crystal & space group & system & theory & remark & result \\
\hline
monoclinic TaNb2Al9 & C2/m & (1 0 0) slab, film 8.5 angstroms in thickness & optB88-vdW & - & density of electronic states g(E) within roughly 0.2 eV on either side of the Fermi level 0.805 states/eV per atom \\
tetragonal PtSn4 & P4/nbm & (1 0 0) slab, film 9.7 angstroms in thickness & DFT-LDA & - & density of electronic states g(E) within roughly 0.2 eV on either side of the Fermi level 0.420 states/eV per atom \\
TaNi2Al & Fm-3m & (110) surface, 8.4 Å film & MGGAC & - & density of electronic states g(E) within roughly 0.2 eV on either side of the Fermi level 0.678 states/eV per atom \\
tetragonal Ni4AgAl5 & P4/mmm & (1 0 1) slab, film 11.3 angstroms in thickness & r²SCAN+rVV10 & - & density of electronic states g(E) within roughly 0.2 eV on either side of the Fermi level 0.436 states/eV per atom \\
tetragonal Ti2NbPd & P4/mmm & (1 1 0) slab, film 4.5 angstroms in thickness & r2SCAN meta-GGA & - & density of electronic states g(E) within roughly 0.2 eV on either side of the Fermi level 1.611 states/eV per atom \\
tetragonal LaY2Sc2 & P4/mbm & (1 0 0) slab, film 9.1 angstroms in thickness & GGA-PBEsol & - & density of electronic states g(E) within roughly 0.2 eV on either side of the Fermi level 1.877 states/eV per atom \\
tetragonal Y5PtAu4 & P4/mmm & (1 0 1) slab, film 13.9 angstroms in thickness & r2SCAN meta-GGA & - & density of electronic states g(E) within roughly 0.2 eV on either side of the Fermi level 0.599 states/eV per atom \\
orthorhombic Y3RhPd2In2Sn & Amm2 & - & HSE06 hybrid DFT & - & density of electronic states g(E) within roughly 0.2 eV on either side of the Fermi level 0.533 states/eV per atom \\
Tm & - & thin (001)-oriented layer, thickness ≈ 8 Å, La substituted for the outermost Tm & LDA (VWN) & doubtful & density of electronic states g(E) within roughly 0.2 eV on either side of the Fermi level 5.573 states/eV per atom; spin polarization near the Fermi level -55.24 % \\
YZr5In6 & Immm & (001) surface, 6.7 Å film & r2SCAN meta-GGA & - & density of electronic states g(E) within roughly 0.2 eV on either side of the Fermi level 1.192 states/eV per atom \\
FeAl & Imma & (001) surface, 16.3 Å film & r2SCAN meta-GGA & doubtful: the cells may differ in a second way, such as a distortion that only some of them made, so their differences needn't come from the stated change & density of electronic states g(E) within roughly 0.2 eV on either side of the Fermi level 0.466 states/eV per atom \\
orthorhombic Y6RhZn5 & Cmmm & (0 1 0) slab, film 7.4 angstroms in thickness & optPBE-vdW & - & density of electronic states g(E) within roughly 0.2 eV on either side of the Fermi level 0.921 states/eV per atom \\
La2Pd2Cu & Immm & (100) surface, 9.1 Å film & GGA-PBEsol & - & density of electronic states g(E) within roughly 0.2 eV on either side of the Fermi level 0.881 states/eV per atom \\
monoclinic Y3Se2S2 & C2/m & (0 0 1) slab, film 6.8 angstroms in thickness & GGA-PBEsol & - & density of electronic states g(E) within roughly 0.2 eV on either side of the Fermi level 0.350 states/eV per atom \\
orthorhombic Pd2Ni3GeSi3 & Amm2 & (0 1 0) slab, film 10.7 angstroms in thickness & GGA-PBEsol & - & density of electronic states g(E) within roughly 0.2 eV on either side of the Fermi level 0.406 states/eV per atom \\
tetragonal CoPd2 & I4/mmm & (0 0 1) slab, film 11.1 angstroms in thickness & HSE06 hybrid DFT & - & density of electronic states g(E) within roughly 0.2 eV on either side of the Fermi level 0.285 states/eV per atom; spin polarization near the Fermi level -19.10 %; highest spin magnetic moment among all atomic sites 2.453 μ_B \\
trigonal Pd2NiSb6 & P-31m & - & GGA-PBEsol & - & density of electronic states g(E) within roughly 0.2 eV on either side of the Fermi level 0.397 states/eV per atom \\
NbNi3 & P63/mmc & (0001) surface, 4.3 Å film & HSE06 hybrid DFT & - & density of electronic states g(E) within roughly 0.2 eV on either side of the Fermi level 0.380 states/eV per atom \\
Ni3In & P63/mmc & (10-10) surface, 9.1 Å film & HSE06 hybrid DFT & - & density of electronic states g(E) within roughly 0.2 eV on either side of the Fermi level 0.275 states/eV per atom; spin polarization near the Fermi level -16.22 %; highest spin magnetic moment among all atomic sites 0.936 μ_B \\
tetragonal Y5GeTe4 & I4/m & (0 0 1) slab, film 12.0 angstroms in thickness & r²SCAN+rVV10 & - & density of electronic states g(E) within roughly 0.2 eV on either side of the Fermi level 0.492 states/eV per atom \\
tetragonal LaNiCuAl2 & P4/nmm & (1 0 0) slab, film 8.4 angstroms in thickness & rMS-RPBEl & - & density of electronic states g(E) within roughly 0.2 eV on either side of the Fermi level 0.689 states/eV per atom \\
monoclinic ordered Zr0.5Ti0.5SSe & P2/m & free-standing 2D crystal, number of layers: 1 & rev-vdW-DF2 & - & density of electronic states g(E) within roughly 0.2 eV on either side of the Fermi level 0.134 states/eV per atom \\
hexagonal CaMg3 & P63/mmc & (10-10) slab, film 11.7 angstroms in thickness & DFT-LDA & doubtful & density of electronic states g(E) within roughly 0.2 eV on either side of the Fermi level 0.663 states/eV per atom \\
MoPt8 & I4/mmm & - & GGA-PBEsol & - & density of electronic states g(E) within roughly 0.2 eV on either side of the Fermi level 0.984 states/eV per atom \\
β-Pu2O3 & - & - & GGA-PBEsol & doubtful & density of electronic states g(E) within roughly 0.2 eV on either side of the Fermi level 1.914 states/eV per atom; spin polarization near the Fermi level 100 % \\
monoclinic RuO2 & C2/m & (1 0 0) slab, film 13.8 angstroms in thickness & r²SCAN+rVV10 & - & density of electronic states g(E) within roughly 0.2 eV on either side of the Fermi level 0.556 states/eV per atom \\
monoclinic Ag8Zn2Ga & C2/m & (1 1 0) slab, film 7.8 angstroms in thickness & SOGGA & - & density of electronic states g(E) within roughly 0.2 eV on either side of the Fermi level 0.294 states/eV per atom \\
hexagonal ordered ScP0.5As0.5 & P63/mmc & - & AM05 & - & density of electronic states g(E) within roughly 0.2 eV on either side of the Fermi level 0.170 states/eV per atom \\
orthorhombic AuSnBi2 & Pmmn & - & r2SCAN meta-GGA & - & density of electronic states g(E) within roughly 0.2 eV on either side of the Fermi level 0.438 states/eV per atom \\
orthorhombic Ti5Si & Cmmm & (1 0 0) slab, film 5.9 angstroms in thickness & GGA-PBEsol & - & density of electronic states g(E) within roughly 0.2 eV on either side of the Fermi level 1.427 states/eV per atom \\
tetragonal SrAuP & I-4m2 & (1 0 0) slab, film 4.3 angstroms in thickness & GGA-PBEsol & doubtful & density of electronic states g(E) within roughly 0.2 eV on either side of the Fermi level 0.390 states/eV per atom \\
monoclinic Au3Sn2Sb & C2/c & (1 0 0) slab, film 10.2 angstroms in thickness & GGA-PBEsol & - & density of electronic states g(E) within roughly 0.2 eV on either side of the Fermi level 0.276 states/eV per atom \\